With r²SCAN+rVV10, we obtain for the Cd<sub>4</sub>ZnTe<sub>5</sub>(121) surface (space group I-4) a surface energy σ of 0.5 J/m^2.
Calculations on the CuBe<sub>4</sub>Al(111) surface (space group F-43m) with r2SCAN yield a surface energy σ of 1.7 J/m^2.